1. YAl3O6(001) surface (space group C2/c), 10.2 Å thick: TM (remark: doubtful: it includes the strain energy of another functional's geometry) surface energy γ 1.6 J/m^2
2. Ca2PtGe2 (space group C2/m), neutral Pt vacancy, 30-atom supercell, referenced to the pure elements: optB88-vdW (remark: doubtful: it includes the strain energy of another functional's geometry) formation energy E_f 2.3 eV
3. LuAgSn (space group P63mc): MACE-MPA-0 (machine-learned potential) average volume per atom 23 Å³ per atom
4. TlTaF6 (space group Fm-3m), Zr incorporated on the Ta sublattice, 1 in every 4 substituted: DSH (remark: doubtful) net magnetic moment of the simulation cell (spin only) 1 Bohr magnetons